First-principles data

Formula; Symmetry; Functional; E_f [eV/atom]
monoclinic SrCuIn₅; Cm, no. 8; r2SCAN; -0.3
TiNbFe4Sn2; P4/mmm; r2SCAN; -0.1
orthorhombic In₃N; Cmc2₁, no. 36; r2SCAN; 0.2
tetragonal Mn₃Ni; I4/mmm, no. 139; r2SCAN; -0.1
Sr2Al2O5; P-3m1; r2SCAN; -3.0
Pt3C; R-3m; r2SCAN; 0.2
rhombohedral Nb₄Mn₂FeBe₆; R3̄m, no. 166; r2SCAN; -0.1
monoclinic Ag₃In(PO₄)₂; C2/m, no. 12; r2SCAN; -1.7
hexagonal FeWN₂; P6₃/mmc, no. 194; r2SCAN; -0.3
cubic HoIr₃B; Pm3̄m, no. 221; PBEsol; -0.7
orthorhombic Ca₂NiCoN₂; Pmmm, no. 47; PBEsol; -0.7
orthorhombic TiCrB₃; Cmcm, no. 63; r2SCAN; -0.8
tetragonal YSc₂Ge; I4/mcm, no. 140; r2SCAN; -0.4
Cr3Zn2N; P4132; PBEsol; -0.2
SnC; P-3m1; r2SCAN+rVV10; 0.1
rhombohedral Rh(NO₂)₃; R3, no. 146; r2SCAN; -0.4